| crystal | symmetry | functional | result |
|---|---|---|---|
| RnF3 | P21/c | HSE06+D3 | theoretical smallest direct gap 4.607 eV |
| Hg2Pb2SSe3 | P3m1 | MACE-MPA-0 (machine-learned potential) | energy of formation -0.3 eV/atom |